First-principles data

We ran r²SCAN+rVV10 on the reaction Ru(EtCp)2 → C14H17Ru* + H* (by C-H scission; Ru(EtCp)2 = bis(ethylcyclopentadienyl)ruthenium) at a full inhibitor layer of (dimethylamino)dimethyl(3,3,3-trifluoropropyl)silane (bound by SiMe2(C2H4CF3)(NMe2) → SiC7H15NF3* + ½ H2; 1.9 per nm²), less one molecule per cell, on Ru (0001), bare (1.57 nm² surface unit cell) (remark: an unconfirmed saddle) and found that its transition-state C–H distance (reacting atoms) is 1.53 Å, its transition-state H–Ru distance (reacting atoms) is 1.74 Å and its transition-state C–Ru distance (reacting atoms) is 2.11 Å.